Calculated properties

According to BSE on r2SCAN, (NO)(SO3F) (P1, no. 1) has a linear dichroism of the N K edge of 25.35 Mb and a depth of the N K edge's first peak under the conduction band by the Bethe-Salpeter equation of 6.1 eV.
According to r²SCAN, La3Os (Pnma, no. 62) has a calculated band gap of 0.00 eV.
According to r2SCAN, quasi-harmonic to first order, FeSi-type RuSi (P213) has a mean linear thermal expansion at 300 K by r2SCAN of 5.6 10⁻⁶/K, a mean linear thermal expansion from 300 to 1000 K by r2SCAN of 6.1 10⁻⁶/K, a mean Grüneisen parameter at 300 K by r2SCAN of 1.34 and a thermal pressure coefficient at 300 K by r2SCAN of 3.64 MPa/K.
At the r2SCAN+U level, MnSnSiO6 (P312, no. 149) shows a volume of 9.6 Å³ per atom.
At the r²SCAN level, ordered AuIn0.5Ga1.5 (P-4m2, no. 115) shows a spin polarisation of the current, negative for the minority spin of 0.00 %, a lowest plasma frequency of any direction of 7.26 eV, a highest plasma frequency of any direction of 7.32 eV, a resistivity times mean free path of 11.4 10⁻¹⁶ Ω m², a resistivity times mean free path, along the best axis of 11.3 10⁻¹⁶ Ω m² and a resistivity times mean free path, along the worst axis of 11.5 10⁻¹⁶ Ω m².
According to r2SCANh, chalcopyrite ZnSiAs2 (I-42d) (remark: without LO-TO splitting) has a top optical phonon of 404 cm⁻¹.
At the r²SCAN level, the (10-1) surface of Gd2Ge2O7 (P1, no. 1) shows a surface energy of 1.01 J/m².
At the r²SCAN level, the (0001) surface of Hf5Ge3N (P63/mcm) shows a surface energy of 2.06 J/m².